Computed values

formula & space group & method & remark & result & lab value \\
\hline
ScTiOsO$_{6}$ & P1, No. 1 & r2SCAN+U & - & gain of a spin spiral over the lowest collinear order 0.8 meV per magnetic atom; period of the spin spiral 20 Å; angle from collinear of the spiral's nearest spins that turn 73 °; twist of the spin spiral 182 ° per nm & - \\
RhSbTeO$_{6}$ & P$\bar{1}$, No. 2 & r2SCAN+rVV10 & - & calculated least direct gap 0.65 eV & - \\
GeS$_{3}$ & C2/m, No. 12 & r2SCAN+rVV10 & - & density 2.72 g/cm³; energy above competing phases 30 meV/atom; cohesive energy 3.59 eV/atom & GeS3 (amorphous): density = 2.5 g/cm³ \\
SrCo$_{5}$P$_{3}$ & Cmcm, No. 63 & r2SCAN & the magnetic order is undecided & largest atomic moment 1.17 μB; magnetisation 0.00 T; size of the spin polarisation at Fermi level 0.00 %; lead of parallel spins over the best other order -3 meV per magnetic atom & - \\